- Ru(0001) (clean surface), reaction Ru(C6H6)(chd) → C12H13Ru* + H* (by C-H scission; Ru(C6H6)(chd) = (benzene)(1,3-cyclohexadiene)ruthenium) at a full inhibitor layer of acetic acid (bound by AcOH → C2H3O2* + ½ H2; 7.6 per nm²), less one molecule per cell,, supercell area of 1.57 nm²: r²SCAN+rVV10 C–H distance of the forming or breaking bond in the activated complex 1.69 Å, H–Ru distance of the forming or breaking bond in the activated complex 1.64 Å, C–Ru distance of the forming or breaking bond in the activated complex 2.15 Å
- W(110) (clean surface), reaction Hf(NMe2)4 → C8H23HfN4* + H* (by C-H scission; Hf(NMe2)4 = tetrakis(dimethylamido)hafnium) at a full inhibitor layer of N,N-dimethylaniline (bound by PhNMe2 → C8H10N* + ½ H2; 2.0 per nm²), supercell area of 1.48 nm²: r²SCAN+rVV10 C–H distance of the forming or breaking bond in the activated complex 1.67 Å, H–W distance of the forming or breaking bond in the activated complex 1.93 Å, C–W distance of the forming or breaking bond in the activated complex 3.49 Å